First-principles data

At the r²SCAN level, gamma-ZrNiH3 shows a density of 6.45 g/cc, a decomposition energy (negative if stable) of -104 meV/atom, a cohesive energy of the solid of 3.95 eV per atom and a Fermi-level density of states of 0.25 per eV per atom. According to r²SCAN, Ti3Fe3BeGe2 (titanium iron beryllium germanide) in P-62m has a density of 6.45 g/cc, a cohesive energy of the solid of 4.82 eV per atom and a Fermi-level density of states of 0.472 per eV per atom.